* Cl at the Σ13 symmetric tilt grain boundary of bcc Mo with boundary plane (431) and tilt axis [-111], minimum-energy interstitial configuration, one solute per 1.01 nm²: r2SCAN meta-GGA (remark: this method missed its lab check) energy of the segregated solute minus that of the solute on a substitutional site in bulk Mo -1.75 eV